formula	symmetry	case	functional	N-site substitutional solution enthalpy of O [eV]	N-site substitutional solution enthalpy of O at solute saturation [eV]	misfit volume of substitutional oxygen on the nitrogen sublattice [Å³]
Tb6Zr6N11	C2/m	dilute O solute	r2SCAN	-6.61	0.19	-2.1
Sm₅ZrN₆	P6₃/mmc	dilute O dopant	r2SCAN	-7.30	-0.37	-2.4
Y₄Hf₄N₇	P-3m1	dilute O dopant	r2SCAN	-6.32	0.27	-1.9
Y₂HfN₃	P-3m1	dilute O dopant	r2SCAN	-7.25	-0.66	-2.2